Calculated properties

With DFT (r2SCAN), we obtain for Ru-99 Mossbauer data on double perovskite Sr2YbRuO6 a Ru isomer shift relative to Ru metal of 0.08 mm/s, a Ru Mössbauer quadrupole coupling constant e²qQ of 0.05 mm/s, an EFG Vzz (Ru) of 0.65 ×10²¹ V/m² and a Ru-site field-gradient asymmetry parameter of 0.29.
With DFT (r2SCAN), we obtain for the 99Ru Mössbauer spectrum of Hf3ZrRu2 (space group P4/mmm) a Ru isomer shift relative to Ru metal of -0.08 mm/s, a Ru Mössbauer quadrupole coupling constant e²qQ of -0.03 mm/s, an EFG Vzz (Ru) of -0.45 ×10²¹ V/m² and a Ru-site field-gradient asymmetry parameter of 0.00.
Calculations on the 99Ru Mössbauer spectrum of RbK3Ru2O8 (space group P-3m1) with DFT (r2SCAN) yield a Ru isomer shift relative to Ru metal of 0.47 mm/s, a Ru Mössbauer quadrupole coupling constant e²qQ of 0.06 mm/s, an EFG Vzz (Ru) of 0.72 ×10²¹ V/m² and a Ru-site field-gradient asymmetry parameter of 0.06.
Calculations on Ru-99 Mossbauer data on Ta2RuB2 (space group P4/mnc, tetragonal) with DFT (r2SCAN) yield a Ru isomer shift relative to Ru metal of -0.06 mm/s, a Ru Mössbauer quadrupole coupling constant e²qQ of -0.37 mm/s, an EFG Vzz (Ru) of -4.72 ×10²¹ V/m² and a Ru-site field-gradient asymmetry parameter of 0.00.